Crystal	Symmetry	System	Theory	Remark	Calculated bandgap energy [eV]	experiment
NiSc2TiO6	R3	-	r2SCAN+U	-	3.42	-
AlSi2P5	P2_1	-	HSE06	-	0.20	-
BaSrScNbO6	F-43m	-	HSE06	-	4.30	-
zinc blende BePo	-	-	HSE06	-	2.20	-
Ag5SbSe4	Cmc2_1	-	HSE06	-	0.96	-
Ca2MnO2(OH)3	P-1	-	r2SCAN+U+rVV10	-	1.20	-
tetragonal double perovskite Sr2CoIrO6	-	-	r2SCAN	-	0.00	-
BaB2O4	R-3	-	DD-r2SCANH with spin-orbit coupling	-	8.28	BaB2O4 (β, R3c): band gap 6.2 eV
NaYS4	P4/nbm	start: r²SCAN	GW (G₀W₀@r2SCAN)	-	2.51	-
CsAg2Bi	I41/amd	-	r2SCAN+rVV10	-	0.00	-
CsNaHfCl6	F-43m	-	HSE06	-	5.40	-
BaTb2O4	Pnma	-	r2SCAN+rVV10	4f levels left out	3.72	-
MoCl3	P6_3/mcm	-	r2SCANh	-	3.02	-
Bi3TaO7	P-1	-	DD-r2SCANH with spin-orbit coupling	-	3.79	-
Hg3S2Cl2	C2/m	-	r2SCAN	-	2.37	Hg3S2Cl2 (I213): band gap 2.56 eV (indirect)
TaOCl2	C2/m	-	GW (G₀W₀@HSE06)	-	2.70	-